Simulation summary

Cs₂KTiBr₆ (space group Immm, #71) by r2SCAN+U+rVV10 => nearest neighbours (Ti–Br) 2.58 Å, nearest neighbours (K–Br) 3.05 Å, nearest neighbours (Cs–Br) 3.97 Å